Calculated properties

HSE06 run on CdBrI (space group P-4m2), using the HgBrI cell parameters finished: computed smallest direct gap = 2.922 eV
PBE run on delafossite CuInO2 (space group R-3m), +0.75% biaxial strain in the (11-20) plane (remark: doubtful: the gap is so narrow that the bands may be crossed or inverted) finished: computed smallest direct gap = 0.456 eV
HSE06 run on Cu4OS (space group P-43m) finished: computed smallest direct gap = 1.976 eV
HSE06@PBE run on BiNbS2Se2, 2D form, under an in-plane biaxial strain of +4.5% finished: computed smallest direct gap = 1.544 eV